Formula; System; Functional; Remark; Quadrupole coupling C_Q of ¹⁷O [MHz]
amorphous InGaZnO4 quenched at 3 K/ps; "O atom (bonded to 3 In and 1 Ga; 3.81 Å from the defect) at an O vacancy holding one H (charge -1; as H on metal; the missing O was bonded to 3 Ga; nearest metals Ga at 1.9 Å, Ga at 2.4 Å, Ga at 2.5 Å, Ga at 2.7 Å and Zn at 3.4 Å)"; LAK on r2SCAN geometries; "such values missed their lab check; a learned potential made the glass; it may ionize in a larger cell; metals trap two of the electrons, and in HSE06 such forms are almost never as stable as charge +1; the sign means little, as η is near 1"; -2.70
non-crystalline In–Ga–Zn oxide with [In]:[Ga]:[Zn] = 3:1:2; O atom (bonded to 2 In and 2 Zn at 1.92 to 2.23 Å), defect-free, melt-quenched sample 2; r2SCAN with semicore states; "such values missed their lab check; a learned potential made the glass"; -1.78